{"formula": "ScInN2", "sg": "P-4m2, tetragonal", "case": "-1% biaxial strain in the (001) plane", "xc": "optB88-vdW", "harmonic mean of the directional hole effective masses [m0]": 1.053}
{"formula": "rock salt BaS", "sg": "Fm-3m, cubic", "case": "+1.5% biaxial strain in the (111) plane, other dimensions held", "xc": "DFT (PBE)", "harmonic mean of the directional hole effective masses [m0]": 0.547, "total energy per atom referenced to zero strain [meV atom⁻¹]": 4.380, "⟨σ_∥⟩ (tension positive) [GPa]": 1.329}
{"formula": "ZnO", "case": "+2.25% biaxial strain in the (0001) plane", "xc": "PW91", "harmonic mean of the directional hole effective masses [m0]": 0.442, "experiment": "unstrained ZnO (P63mc): hole mass 0.59 m_e (overall value)"}
{"formula": "GaAlN2", "sg": "P3m1, trigonal", "xc": "DFT (PBE)", "harmonic mean of the directional hole effective masses [m0]": 0.681}
{"formula": "BN", "sg": "F-43m, cubic", "case": "-1.2% uniaxial strain along [110]", "xc": "DFT (PBEsol)", "harmonic mean of the directional hole effective masses [m0]": 0.541, "total energy per atom referenced to zero strain [meV atom⁻¹]": 2.745, "uniaxial stress (+ tensile, − compressive) [GPa]": -11.28}
{"formula": "ZnAlInSe4", "sg": "I-4, tetragonal", "xc": "DFT (PBEsol)", "harmonic mean of the directional hole effective masses [m0]": 0.305, "Voigt–Reuss–Hill shear modulus [GPa]": 21.46, "Hill-averaged Young's modulus [GPa]": 54.37, "elastic tensor component C11 [GPa]": 57.09, "elastic tensor component C12 [GPa]": 34.99, "elastic tensor component C13 [GPa]": 27.51}
{"formula": "SnSiO4", "sg": "Cmmm", "xc": "DFT (PBE)", "harmonic mean of the directional hole effective masses [m0]": 1.377}
{"formula": "HfPtSi", "sg": "F-43m, cubic", "case": "+2.4% biaxial strain in the (001) plane", "xc": "vdW-DF-C09", "harmonic mean of the directional hole effective masses [m0]": 0.410, "total energy per atom referenced to zero strain [meV atom⁻¹]": 14.74, "⟨σ_∥⟩ (tension positive) [GPa]": 5.233}